Task: estimate the DFT-r2SCAN result for a neutral V(Al) center (site 4 of 4) in rhombohedral Al8LaCa3 in No. 160 (48-atom cell).
Answer: mean outward displacement of first-shell atoms from the defect site 0.042 Å and largest displacement of a host atom 0.072 Å